formula & theory & remark & combined area of the spin-up and spin-down Fermi surfaces [Å⁻²] & average Fermi velocity [×10⁵ m/s] & DOS at E_F [states/(eV atom)] \\
\hline
AuCu3-type In3Y & RPBE & not checked against measurements & 26.2 & 9.01 & 0.544 \\